Simulation summary

| crystal | symmetry | system | functional | mode-averaged phonon linewidth normalized by frequency at 300 K with the r2SCAN meta-GGA [%] |
|---|---|---|---|---|
| Li4UO5 | I4/m | temperature: 300 | Boltzmann equation in r²SCAN | 11.7 |
| K2Na3InO4 | Pnnm | temperature: 300 | Boltzmann equation in r²SCAN | 8.7 |